Formula & System & Functional & Remark & Core-level Al 2p3/2 binding-energy shift (relative to the substrate's own line) [eV] \\
\hline
amorphous Al$_2$O$_3$ surface with F at an areal density of 7.2 atoms/nm² & surface Al atom (bonded to F and 3 O; 1.6 Å below the adsorbate-free surface's top heavy atom) beside intact adsorbed AlMe2Cl, coverage 0.90 per nm² & HSE06 ΔSCF on r2SCAN+rVV10 geometries & its lab check passed, but had no case like this; one small patch, and a learned potential made the glass; the surface is metastable, as it has a lower form; a bond of the surface opens & -0.12 \\